We ran r²SCAN on a neutral Be vacancy (V(Be)) in potassium beryllium arsenide KBe4As3 (space group P4/mmm) (32-atom supercell) and found that its mean radial displacement of the defect's first coordination shell (positive outward) is -0.023 Å and its maximum host-atom displacement Δr_max is 0.104 Å.
When Mo substituting for Nb in LiSc2NbO6 (space group R3) (1 in 4) is calculated with r2SCAN+D3(BJ)-ATM, the calculated maximum gap around the Fermi energy is 2.757 eV and the calculated occupied-unoccupied gap is 0.529 eV.
When the (010) surface of PtSeTe (space group C2/m) (6.0 Å film) is calculated with HSE, the density of states within about 0.2 eV of the Fermi energy is 0.470 states/eV per atom.
We ran GGA-PBEsol on a Sn substitutional on Bi (Sn(Bi)) in strontium bismuth oxide Sr3BiO6 (space group R-3) (site fraction 1/4) and found that its substitution energy E_sub is -0.4 eV.
We ran AM05 on a Bi substitutional on Zr (Bi(Zr)) (site 1 of 2) in Zr2TiSiO8 (space group Cmm2) (site fraction 1/8) and found that its cell spin magnetic moment is 0.986 Bohr magnetons and its largest atomic spin magnetic moment is 0.176 Bohr magnetons.
When Ga3Al3N4P2 (space group P-4m2) is calculated with r²SCAN, the unit-cell parameter a is 3.410 Å and the lattice constant c is 13.96 Å.
We ran r²SCAN on the (11-20) surface plane of CaHg2 intermetallic (space group P6/mmm) (slab thickness = 4.9 Å) (remark: doubtful) and found that its density of states within about 0.2 eV of the Fermi energy is 0.742 states/eV per atom.
When the (001) surface of Cu4ZrS4 (space group I-42m) (21.4 Å film) is calculated with r²SCAN, the calculated electronic band gap is 1.5 eV.
We ran optB88-vdW on neutral antisite Pt on the Au sublattice (Pt(Au)) in Sc3Pt2Au intermetallic (space group P4/mmm) (24-atom supercell, referenced to the pure elements) (remark: doubtful: it includes the strain energy of another functional's geometry) and found that its formation enthalpy is -0.7 eV.
We ran MACE-MPA-0+D3(BJ) (machine-learned potential) on Li2SeI6 (space group R-3) and found that its lowest optical phonon frequency at Γ (imaginary shown as negative) is 54.78 cm⁻¹.
When Pb3GeSi14C2 (space group Pm) is calculated with GGA-PBEsol, the enthalpy of formation is 0.4 eV/atom.
When the (100) surface plane of zirconium nickel germanide ZrNiGe (space group Pnma) (slab thickness = 9.8 Å) is calculated with LDA (remark: doubtful: it includes the strain energy of another functional's geometry), the E_surf is 2.5 J m⁻².
When the (100) surface plane of TaFePt2 intermetallic (space group I4/mmm) (slab thickness = 7.7 Å) is calculated with PBEsol+DMFT, the largest long-lived d-shell local moment in the paramagnetic state is 2.670 Bohr magnetons and the largest unscreened (instantaneous) d-shell local moment is 2.820 Bohr magnetons.
When a Bi substitutional on Sn (Bi(Sn)) in SrIr2GaSn intermetallic (space group Cmme) (site fraction 1/6) is calculated with GGA-PBEsol, the density of states within about 0.4 eV of the Fermi energy is 0.452 states/eV per atom.
We ran PET-MAD-S 1.6+D3(BJ) (machine-learned potential) on BiSb3Se4Te2 (space group Cm) and found that its GH is 18.76 GPa, its modulus of elasticity (Hill average) is 47.69 GPa and its νH is 0.271.
We ran WC on a Cd substitutional on In (Cd(In)) (12-fold site) in LaMnIn5 intermetallic (space group P4/mmm) (site fraction 1/20) and found that its density of states within about 0.4 eV of the Fermi energy is 0.583 states/eV per atom, its near-EF spin polarization is -29.46 %, its cell spin magnetic moment is 11.24 Bohr magnetons and its largest atomic spin magnetic moment is 3.073 Bohr magnetons.